At the r2SCAN+rVV10 level, cation-codoped polar orthorhombic Hf0.5Zr0.5O2 containing La (6.25% of cation sites) and Ta (6.25% of cation sites) ((001) film, in-plane biaxial strain +2%, a single quasi-random Hf14Zr14La2Ta2O64 configuration) (remark: not checked against measurements) shows a mean strain-clamped static permittivity, electronic plus ionic of 28.4, a static dielectric constant perpendicular to the film plane at constant strain of 29.0, a one third of the trace of the optical dielectric tensor of 4.91, a static dielectric constant along the long a axis at fixed strain of 22.4, a constant-strain static dielectric constant, b-axis component of 33.7 and a static dielectric tensor component ε33 at fixed strain, with 3 along the polar axis c of 29.0.
At the PBEsol + Kubo-Greenwood level, randomly placed Ag atoms on Al sites in Al3Sc (space group #221) (c = 2.9/100 per lattice site, or 4% relative to Al sites only, static ions, directional average) shows a ρ0 of 14.8 uOhm cm and a ratio of residual resistivity ρ0 to defect content of 5.1 μΩ cm per % of sites.